Simulation summary

hydroxylated (101) face of α-cristobalite SiO2 with 4.9 OH nm⁻² present as single silanols, band of the Si-O stretch of O bonded to Mo and Si (mixed with the Mo-O stretch of O bonded to Mo and Si; one mode per cell) at the reacting site after the step O-MoOCl3* + H2S → O-MoOCl2(SH)* + HCl (earlier: MoOCl4 binds at O-H and loses Cl as HCl), lateral cell size 1.6 nm² / rev-vdW-DF2 (remark: the product may have lower forms) / average length of the bonds undergoing the stretching vibration: 1.666 Å